Simulation summary

Formula & Theory & Remark & Result \\
\hline
CuI (110) (F$\bar{4}$3m)/InGaAs$_{2}$ (112) (P$\bar{4}$m2) [zincblende (110)] junction, lattice match 2 & hybrid DFT (HSE06) & not checked against measurements & valence offset (film less substrate) -0.24 eV; conduction offset (film less substrate) 1.72 eV \\
Fm-3m LaSb(100) on P21/c HfO2(11-1) & r²SCAN+rVV10 & this method failed a lab check: work of separation & work of separation 0.83 J/m² \\
PtSe2 on PtTeS & r²SCAN+rVV10 with HSE06 band edges & this method failed a lab check: barrier for holes & hole barrier from the lower sheet into the upper -0.444 eV \\
Hf5Si3 on SiGe(110) & DFT (r2SCAN) & - & interface energy 0.83 J/m² \\
NiGe (001) (Pnma) contact on Bi$_{2}$SiO$_{5}$ (100) (Cmc2$_{1}$) & r²SCAN+rVV10 with HSE06 band edges & this method failed a lab check: a barrier's change between two metals on one substrate & hole barrier 2.43 eV \\
InS (101) (Pnnm)/V$_{2}$O$_{5}$ (001) (P2$_{1}$/m) junction & r²SCAN+rVV10 with HSE06 band edges & - & valence offset (film less substrate) 2.34 eV; conduction offset (film less substrate) 1.39 eV \\
a-HfO$_{2}$–crystalline Ti$_{3}$ZrN$_{4}$ interface, with 7 O/nm² at the interface & r²SCAN with HSE06 band edges & a learned potential made the glass; doubtful & hole barrier 2.845 eV \\
interface between a-Pr$_{2}$Si$_{2}$O$_{7}$ and GaN & dielectric-dependent PBE0 & a learned potential made the glass; 4f levels left out & calculated insulator gap 6.764 eV \\
a-HfO$_{2}$–crystalline TaV interface, with 2 O/nm² at the interface & DFT (r2SCAN) & a learned potential made the glass; this method failed its lab check & effective work function 3.837 eV \\
a-Al$_{2}$O$_{3}$–crystalline HfNbN$_{2}$ interface, with 4.5 O/nm² at the interface & DFT (r2SCAN) & a learned potential made the glass & work function of the parted electrode 5.363 eV \\
Fm-3m Cu(111) on C2/m Ga2O3(100) & r²SCAN+rVV10 & - & shortest distance across 2.25 Å; interface dipole 0.48 eV \\
Sr (0001) (P6$_{3}$/mmc)/MoN (11$\bar{2}$0) (P6$_{3}$mc) interface & r²SCAN+rVV10 & - & work of separation 2.19 J/m²; shortest distance across 2.40 Å; contact potential -1.33 eV \\
TaRu (101) (P4/mmm) contact on CaSc$_{2}$O$_{4}$ (001) (Pnma) & r²SCAN+rVV10 with HSE06 band edges & this method failed a lab check: a barrier's change between two metals on one substrate & electron barrier 0.51 eV; hole barrier 4.68 eV \\
AuSn$_{4}$ (001) (Ccce) contact on BN (0001) (P6$_{3}$/mmc) & r²SCAN+rVV10 with HSE06 band edges & this method failed a lab check: a barrier's change between two metals on one substrate & electron barrier 2.97 eV; hole barrier 2.55 eV \\
monolayer SnS on In(101) & r²SCAN+rVV10 & - & unrelaxed work of separation 0.500 J/m²; spacing 3.147 Å; work function of the contact 3.934 eV; change of vacuum level on adding the sheet -0.086 eV \\
TbZn (100) (Pm$\bar{3}$m)/SmSF (001) (P4/nmm) interface & r²SCAN+rVV10 & this method failed a lab check: work of separation & work of separation 1.68 J/m² \\
Mg(0001) on Na2O(111) (antifluorite structure) & r²SCAN+rVV10 with HSE06 band edges & - & electron barrier 2.47 eV \\
BaS$_{3}$ (101) (P$\bar{4}$2$_{1}$m)/Cs$_{2}$S$_{3}$ (110) (Cmc2$_{1}$) junction & r²SCAN+rVV10 with HSE06 band edges & - & valence offset (film less substrate) -1.04 eV; conduction offset (film less substrate) -1.01 eV \\
Ti$_{3}$Al (10$\bar{1}$0) (P6$_{3}$/mmc) contact on BeO (11$\bar{2}$0) (P6$_{3}$mc) & r²SCAN+rVV10 with HSE06 band edges & this method failed a lab check: a barrier's change between two metals on one substrate & electron barrier 4.40 eV; hole barrier 5.20 eV \\
Sc$_{5}$Si$_{3}$/Si (110) Schottky junction, with F segregation & r²SCAN with HSE06 band edges & this method failed its lab check & electron barrier 0.20 eV; hole barrier 0.92 eV \\
Al$_{6}$Ge$_{5}$ (11$\bar{2}$0) (R$\bar{3}$c)/Si (111) (Fd$\bar{3}$m) interface & r²SCAN+rVV10 & - & shortest distance across 2.37 Å \\
LaSi/Si (110) Schottky junction, with Ga segregation & DFT (r2SCAN) & - & interface energy 0.44 J/m² \\
Ba$_{4}$Ta$_{2}$O$_{9}$ (10$\bar{1}$0) (P6$_{3}$/m)/Te (10$\bar{1}$0) (P3$_{1}$21) interface & r²SCAN+rVV10 & - & work of separation 0.31 J/m²; shortest distance across 1.96 Å; interface dipole -1.07 eV \\
AgAlSe$_{2}$ (110) (I$\bar{4}$2d)/CaCd$_{2}$As$_{2}$ (10$\bar{1}$1) (P$\bar{3}$m1) junction & r²SCAN+rVV10 with HSE06 band edges & - & valence offset (film less substrate) -0.93 eV; conduction offset (film less substrate) 0.48 eV \\
Rh(111) on Bi2O3(−101) (bismite structure) & r²SCAN+rVV10 with HSE06 band edges & - & electron barrier 1.71 eV \\
SrAs (10$\bar{1}$0) (P$\bar{6}$2m)/Y$_{2}$S$_{3}$ (10$\bar{1}$) (P2$_{1}$/m) interface & r²SCAN+rVV10 & - & work of separation 0.88 J/m²; shortest distance across 2.68 Å; interface dipole -0.57 eV \\
R-3m B13C2(0001) on R-3m Sr3P2O8(0001) & r²SCAN+rVV10 with HSE06 band edges & this method failed a lab check: a barrier's change between two metals on one substrate & electron barrier 1.80 eV; hole barrier 5.74 eV \\
MgTi$_{2}$O$_{5}$ (001) (Cmcm)/SiSe$_{2}$ (100) (Ibam) interface & r²SCAN+rVV10 & - & work of separation 0.19 J/m²; shortest distance across 2.87 Å; interface dipole 0.07 eV \\
Au (111) (Fm$\bar{3}$m)/MgTe (10$\bar{1}$0) (P6$_{3}$mc) interface & r²SCAN+rVV10 & this method failed a lab check: work of separation & work of separation 0.97 J/m² \\
Ta$_{2}$N (0001) (P$\bar{3}$1m)/SiC$_{2}$N$_{4}$ (111) (Pn$\bar{3}$m) interface & r²SCAN+rVV10 & - & shortest distance across 2.00 Å \\
PtSi (101) (Pnma)/BaSrTi$_{2}$O$_{6}$ (100) (I4mm) [perovskite (110)] interface & r²SCAN+rVV10 & - & shortest distance across 1.67 Å; interface dipole 1.27 eV \\
Ni (111)/PdSi (011) interface & r²SCAN+rVV10 & this method failed its lab check & work of separation 3.53 J/m²; work of adhesion (at most twice the metal's surface energy) 3.53 J/m²; contact angle 65 degrees \\